DFT results

HSE06 gives Ni3Pt4Cu [P4/mmm] (at 10 GPa) a density of states within about 0.2 eV of the Fermi level of 0.338 states/eV per atom, a spin polarisation near the Fermi level of -31.24 % and a largest spin moment on one atom of 1.282 μB.
r2SCAN+D3(BJ) gives TaTi₂S₂Se₄ [P3m1, #156] a density of states within about 0.2 eV of the Fermi level of 0.328 states/eV per atom.
r2SCAN predicts that ZrCu₃S₄ [P4̄3m, #215] ((001) in-plane biaxial strain of -1%) has a density of states within about 0.2 eV of the Fermi level of 1.006 states/eV per atom, an energy relative to the unstrained cell of 1.307 meV/atom and a mean in-plane stress, positive in tension of -0.916 GPa.
PBEsol gives Hf₂Ta₅ [I4/mmm, #139] a density of states within about 0.2 eV of the Fermi level of 1.447 states/eV per atom.